Calculated properties

MS1 predicts that the (010) facet of monoclinic InGaBP3 (Cm) (9.1 Å slab) (remark: doubtful: it includes the strain energy of another functional's geometry) has a surface energy of 0.6 J/m2.
HSE12s gives a sheet of SbSeCl (P21/m) (2 layers) an ionization energy of 6.5 eV.
DFT-r2SCAN predicts that the (010) facet of monoclinic TaPt5 (C2/m) (7.8 Å slab) has a surface energy of 2.4 J/m2.
DFT-HSE06 gives the neutral zinc self-interstitial in rhombohedral ordered Hg0.4Zn0.6S0.6Se0.4 (R3m) (supercell size: 40 atoms, reference: pure elements) (remark: doubtful: it includes the strain energy of another functional's geometry) a formation energy of 2.5 eV.
DFT-r2SCAN predicts that the (110) surface of HfZrAg2 (P4mm) (12.1 Å film) has a mean distance to the nearest neighbour of 2.854 Å, a distance between the film's outermost nuclei of 9.888 Å and a shortest distance between two atoms of 2.774 Å.
DFT-r2SCAN predicts that tetragonal YBiNb2O8 (I-4) has a mean electron effective mass of 1.68 m_e.
DFT-HSE06 gives a neutral Ga vacancy (site 1 of 3) in Ca2Pt3CuGa4 (P-4m2) (30-atom cell, from the pure elements) (remark: doubtful: it includes the strain energy of another functional's geometry) a formation energy of 1.7 eV.
PET-MAD-S 1.6 (machine-learned potential) predicts that Y8Zn2In (C2/m) has a lowest optical phonon at the zone centre (negative if imaginary) of 55.65 cm⁻¹.
DFT-PBEsol predicts that the (11-20) facet of rhombohedral ordered Hg0.4Zn0.6Se0.4Te0.6 (R3m) (4.3 Å slab) has a surface energy of 0.2 J/m2.
HSEsol gives the (101) surface of CaZr4Zn5 (P4/mmm) (9.9 Å film) a work function of 3.7 eV.
DFT-HSE06 gives orthorhombic ordered K1.75Na0.25O (Imm2) a formation energy of -1.0 eV/atom.
r2SCAN+rVV10 gives an antimony atom occupying a zirconium lattice site in hexagonal ZrS2 (P63mc) (site fraction 1/8) a substitution energy of 5.1 eV.
DFT-r2SCAN predicts that monoclinic Zr3Ti2Al3 (C2) has a density of states within about 0.4 eV of the Fermi level of 0.970 states/eV per atom and an energy of mixing from Ti5Al3 and Zr5Al3 in the Fmmm structure of -0.504 meV/atom.
DFT-r2SCAN predicts that a bismuth atom occupying a tantalum lattice site (site 3 of 3) in trigonal Ta3Nb4N7 (P3m1) (dopant: Bi, 11.1%) has a lattice constant a of 2.962 Å, a lattice constant c of 20.32 Å, a mean distance from the doped site to its 6 nearest neighbours of 2.433 Å and a change in volume per atom of 1.892 %.
PET-MAD-S 1.6 (machine-learned potential) predicts that orthorhombic ordered Hg0.75Zn0.25Se0.25Te0.75 (Pmm2) has a volume of 32 Å³/atom.
DFT-r2SCAN gives a (001)-oriented film of HfIn2 (thickness ≈ 13 Å) a density of states within about 0.2 eV of the Fermi level of 0.377 states/eV per atom.